Simulation summary

Q: What does r2SCAN+rVV10 give for a free-standing HfO2 slab (parent phase: polar orthorhombic Pca21, orientation: (001), cation layers: 6) (c as the polar axis, per 1×2 cell of area 52 Å²: 1 Mg replacing Hf in the innermost layers, 1 O missing, negative surface decorated with 2 H⁺ and positive surface with as many OH⁻) (remark: not checked against measurements; the doped film is only metastable)?
A: The solution energy (taking up rock-salt MgO and giving off monoclinic HfO2) is 0.926 eV per Mg.

Task: estimate the PBEsol on r2SCAN+rVV10 geometries result for an unsupported ultrathin film of alpha-phase Al2O3 (corundum, R-3c) consisting of 8 cation layers parallel to (10-10) (indexed on a 4.8 × 4.8 × 13.0 Å cell, 2×1 cell, bare, doped with 2 Mg for Al and 1 O vacancy per 123 Å² cell, dopants in the middle layers) (remark: not checked against measurements).
Answer: solution energy (taking up rock-salt MgO and giving off corundum) 0.715 eV per Mg and magnitude of the doping-induced change in the vacuum-level step 0.08 eV